Calculated properties

HSE06 on r2SCAN geometries run on amorphous In-Ga oxide (In:Ga = 3:1), H atom (of a hydroxyl; nearest O at 0.982 and 1.83 Å; its O has In at 2.15 Å (which has 5 O), In at 2.19 Å (5 O)) at interstitial H (charge -1; as a hydroxyl; nearest metals In at 2.7 Å, In at 2.7 Å, In at 2.7 Å, Ga at 2.8 Å and In at 3.2 Å) (remark: such values missed their lab check, which had only other elements; a learned potential made the glass; metals trap two of the electrons, and in HSE06 such forms are almost never as stable as charge +1; includes a lasting rearrangement of the glass) finished: quadrupole coupling C_Q of ²H = 0.242 MHz, field-gradient asymmetry η = 0.05
r2SCAN+rVV10 run on perovskite-phase LaScO3, (001) film at -1% biaxial strain, space group P21/m (remark: not checked against measurements) finished: share of O in the valence band edge = 0.95, share of Sc in the conduction band edge = 0.58, share of La in the conduction band edge = 0.37
B3LYP-D4/C-PCM run on second transition state in the aqueous cleavage of the Si-As bond of SiH2(OH)-AsH2 (a cluster model of arsenic-doped silicon) by water, 3 further explicit waters, in pure water, direct path with no adduct; at this point: H transfer finished: Si-As distance (bond to the leaving group) = 4.360 Å, magnitude of the imaginary frequency = 494 cm-1
HSE06 on r2SCAN+rVV10 geometries run on Er-doped monoclinic ZrO2 (P21/c) with Er on 18.8% of cation sites and charge-compensating vacancies on 4.69% of O sites, stress-free, one quasi-random Zr26Er6O61 cell (remark: not checked against measurements; the polar phase is strongly distorted; a more distorted form of the stress-free polar phase is lower; 4f levels left out) finished: highest filled level relative to the polar Pca21 phase's (aligned at the anions) = -0.07 eV, lowest empty level relative to the polar Pca21 phase's (aligned at the anions) = 0.02 eV
DFT (r2SCAN) run on MnP-type NiSi [Pnma], Pd on Ni's site (remark: not checked against measurements) finished: lowest principal value of the elastic dipole (positive if it expands the crystal) = 6.6 eV, middle principal value of the elastic dipole (positive if it expands the crystal) = 6.6 eV, highest principal value of the elastic dipole (positive if it expands the crystal) = 7.8 eV
r2SCAN+rVV10 + harmonic transition-state theory on rescaled r2SCAN geometries and vibrations run on Ni2Si [Pnma], interstitial O diffusion, in the fastest direction, along [010], under 1 bar of O2, as if the solution stayed dilute and no compound formed (remark: not checked against measurements) finished: log10 of the permeability in atoms/(m s) (100 °C) = 2.8, log10 of the permeability in atoms/(m s) (400 °C) = 9.2, log10 of the permeability in atoms/(m s) (800 °C) = 12.3
DFT (r2SCAN) run on monoclinic O2Zr, Nb_Zr–H_i pair, charge 0, C1 symmetry, local vibrational mode: the 3rd highest of 3 finished: harmonic wavenumber = 986 cm-1
ωB97M-V//ωB97X-D3(BJ) run on gas-phase dissociation SiF3(NHtBu)⁺ → SiF2(NHtBu)⁺ + F (remark: not checked against measurements) finished: dissociation energy at 0 K = 4.76 eV
DFT (r2SCAN) run on a-In–Ga–Zn–O with cation ratio In:Ga:Zn = 3:1:1, In atom (with a share of the trapped electrons; neighbours O at 2.10, 2.16, 2.27 and 2.47 Å; nearest metal Zn at 2.61 Å; 3.24 Å from the defect) at interstitial H (charge -1; as a hydroxyl; nearest metals In at 2.7 Å, In at 2.8 Å, In at 2.9 Å, In at 3.0 Å and Zn at 3.1 Å) (remark: a learned potential made the glass; metals trap two of the electrons, and in HSE06 such forms are almost never as stable as charge +1; includes a lasting rearrangement of the glass) finished: gain of s electrons in the atom's sphere (relative to the same atom without the defect) = 0.15
LDA on rescaled PBEsol geometries run on Ru (11-28) [P6_3/mmc], unreconstructed, vicinal to (0001) (remark: not checked against measurements) finished: surface energy = 3.7 J/m²
r2SCAN+rVV10 run on normal-density amorphous SiO2 generated by bond switching, one triplet O2 molecule, at one cell's bottleneck, in a ring of 10 Si and 10 O atoms, centred 2.62 Å from the nearest atom of the undisturbed glass, closest contact O to O 2.64 Å (remark: the glass is a bond-switching model; the search can miss sites where the gas takes an electron or reacts) finished: length of the hop over the barrier = 5.1 Å, largest net move of an atom of the glass in the hop over the barrier = 0.1 Å, barrier of that single hop from its shallower side (at coarser settings) = 0.12 eV, barrier of that single hop from its deeper side (at coarser settings) = 0.34 eV
transition-state theory with Eckart tunneling on PBE0-D3(BJ)//ωB97X-D3(BJ) run on abstraction SiH(CH3)3(g) + OH(g) → SiH(CH2)(CH3)2(g) + H2O(g) finished: log10 of the rate constant in cm³ molecule⁻¹ s⁻¹ (100 °C, high-pressure limit) = -10.9, log10 of the rate constant in cm³ molecule⁻¹ s⁻¹ (200 °C, high-pressure limit) = -11.2, log10 of the rate constant in cm³ molecule⁻¹ s⁻¹ (300 °C, high-pressure limit) = -11.4, log10 of the rate constant in cm³ molecule⁻¹ s⁻¹ (400 °C, high-pressure limit) = -11.5